We ran r2SCAN+rVV10 on pseudomorphic Ti on TiN(111), with a full layer of O in the places of the next N and found that its misfit strain ε_m of the film, referenced to its own hcp (0001) (tensile positive) is 2.0 %.